Formula	Symmetry	Theory	Result
Ba2CaIn2P4	No. 12	r²SCAN+rVV10	magnitude of CQ(Ca) 4.54 MHz; highest-frequency Ca NQR line 0.972 MHz; principal component of the electric field gradient at the indium site -10.3 ×10²¹ V/m²; EFG asymmetry parameter η at the In site 0.96; magnitude of CQ(In) 193 MHz; highest-frequency In NQR line 29.6 MHz
FeCoPd6	No. 123	r2SCAN meta-GGA	E_form -0.1 eV per atom
CuAgAl	No. 107	r2SCAN meta-GGA	CIELAB lightness L* 80; a* value 5; b* coordinate in CIELAB colour space 1; colour coordinate C* (CIELAB) 5
Cs2PtCl4F2	No. 139	r²SCAN+rVV10 shifted to the HSE06 gap	direct absorption onset at α = 1 μm⁻¹ 4.10 eV; calculated optical absorption onset relative to Eg 0.90 eV; direct absorption onset at α = 10 μm⁻¹ 4.29 eV; optical absorption coefficient for vertical transitions at a wavelength of 589 nm 0.00 per μm; ideal solar cell efficiency η (thickness L = 0.5 μm, direct absorption) 0.5 %
FeNi3Rh	No. 1	r2SCAN meta-GGA	saturation magnetisation μ_0M_s 1.23 T; spin polarization P at the Fermi energy -61 %
Sc4IrAu2Zn	No. 166	r2SCAN meta-GGA	principal component of the electric field gradient at the zinc site -1.75 ×10²¹ V/m²; EFG asymmetry parameter η at the Zn site 0.00; magnitude of CQ(Zn) 5.16 MHz; highest-frequency Zn NQR line 1.55 MHz
C15H21N2P	No. 2	r²SCAN+rVV10 shifted to the HSE06 gap	long-wavelength refractive index 1.74; clamped-ion dielectric permittivity ε(∞) 3.02; real refractive index (589 nm) 1.79; Δn (long-wavelength limit) 0.140; birefringence value (Δn) at λ = 589 nm 0.161; Abbe number (νd) 21
Na2LiLaI6	No. 146	r²SCAN+rVV10	ΔE_hull 46 meV/atom; E_coh per atom 3.21 eV per atom; density 4.19 g/cm³; formation energy per atom including spin-orbit coupling -1.509 eV per atom